Calculated properties

With r2SCAN+rVV10, we obtain for ZnSiAs2 (space group Pna2_1) a theoretical density of 4.75 g/cc, an energy above the convex hull of competing phases of 9 meV/atom and an energy of cohesion of 3.41 eV per atom. In experiments on ZnSiAs2 (I-42d), the density is 4.69 g/cm³ (298 K, pycnometry).

With r2SCAN with the gap of HSE06, with independent particles, we obtain for Be3Zn4MgTe8 (space group P-4) a largest principal refractive index at 633 nm of 2.79.

With r2SCAN+rVV10, we obtain for In2MgS4 (space group R-3m) a theoretical density of 4.27 g/cc, an energy above the convex hull of competing phases of 60 meV/atom and an energy of cohesion of 3.77 eV per atom. When In2MgS4 (spinel, Fd-3m) is measured, the density is 4.132 g/cm³ (X-ray density).

With DFT-r2SCAN, we obtain for Al2Lu3B3O12 (space group Ia-3d) a net magnetic moment μ of 0.00 μ_B/atom.